Calculations on a Si vacancy with added 3 H near the interface of amorphous SiO2 on amorphous InGaZnO4 (1.8 Å into the amorphous SiO2 from interface 1) with TASK (remark: one site in one model; one charge is only metastable; includes a wider rearrangement of the stack; the same calculation in HSE06 missed its lab check) yield a transition level above valence band of amorphous InGaZnO4 (+2/+1) of -0.05 eV.